First-principles data

r2SCAN+rVV10 run on MoVAgS4 in Pmma finished: net magnetic moment μ = 0.00 μ_B/atom
r²SCAN run on Zr2CO in R-3m, (10-14) surface (remark: on (10−14), N next to Zr, H to C and Zr) finished: NH3 dissociation barrier relative to the adsorbed molecule at the r2SCAN level = 0.81 eV, r2SCAN transition-state energy for NH3 dissociation = -0.2 eV
G0W0@r2SCAN run on B3 AlP finished: calculated lowest direct energy gap at the G0W0 level including spin–orbit interaction = 4.50 eV, calculated difference between the direct and fundamental band gaps (G0W0+SOC) = 1.86 eV
vdW-DF3-opt2 run on PbBaI in R-3m finished: ΔHf = -1.07 eV atom⁻¹
r2SCAN+rVV10 run on LaO in P-3m1 finished: ΔHf = -3.03 eV atom⁻¹
r²SCAN run on Hg2Ag3Sc(11-2) surface in C2/m, slab: large finished: r2SCAN-calculated hydrogen adsorption energy ΔE_H = -0.19 eV, ΔE_CO* (r2SCAN) = -1.04 eV, r²SCAN adsorption energy difference ΔE_H − ΔE_CO = 0.85 eV
r²SCAN run on Zr6In4C3H2 in P-3m1 finished: bulk modulus B = 116 GPa
r²SCAN run on Pd7Na in P63/mmc (remark: the magnetic order is undecided) finished: net magnetic moment μ = 0.25 μ_B/atom
r2SCAN+rVV10 run on MgRe2N4 in Pnnm finished: net magnetic moment μ = 0.00 μ_B/atom
GGA-PBEsol run on ordered Sr0.5Ca0.5Cu2 in Imm2 finished: volume = 18.8 Å³/atom
r2SCAN+rVV10 run on BiGaHg2 in I-42d finished: calculated density = 11.18 g cm⁻³, signed distance to the hull of all other phases (positive above) = 105 meV atom⁻¹, cohesive energy per atom = 1.66 eV atom⁻¹, total DOS at the Fermi energy = 0.33 per eV per atom
r²SCAN run on ordered Ti3Ge0.5Si0.5(111) surface in P-4 finished: γ_surf = 2.08 J m-2